Compound & System & Functional & Remark & Result \\
\hline
bare NiSi(010), in the setting Pnma, whose b is the shortest axis & surface Ni atom (bonded to 4 Si, and to O of the adsorbate; 0.2 Å above the adsorbate-free surface's top heavy atom) beside intact adsorbed Ti(OiPr)4, coverage 0.44 per nm² & RPBE ΔSCF on r2SCAN+rVV10 geometries & its lab check passed, but had no case like this; the thin slab distorts; the surface is metastable, as it has a lower form; partly dissociated, with a bond stretched by over 18% & Ni 2p3/2 relative binding energy (substrate line set to zero) -0.72 eV \\
clean Ni(111) & surface Ni atom (bonded to 9 Ni, and to Zn of the adsorbate; level with the adsorbate-free surface's top heavy atom; one of 3 alike) beside the adsorbed product of the step ZnEt2 → ZnEt* + Et*, θ = 1.20 nm⁻² & r2SCAN ΔSCF on r2SCAN+rVV10 geometries & its lab check passed, but had no case like this; the product may have lower forms; about the mean of a spin-split line & Ni 2p3/2 relative binding energy (substrate line set to zero) -0.16 eV; initial-state Ni 2p3/2 chemical shift referenced to the substrate signal -0.36 eV; ΔBE_final(Ni 2p3/2) vs. substrate peak 0.20 eV \\